{"formula": "bond scission of adsorbed CHNH that gives CNH* and H* on molybdenum (321)", "xc": "optB88-vdW//rev-vdW-DF2", "remark": "not checked against measurements", "reaction energy (each species adsorbed separately) [eV]": -0.41}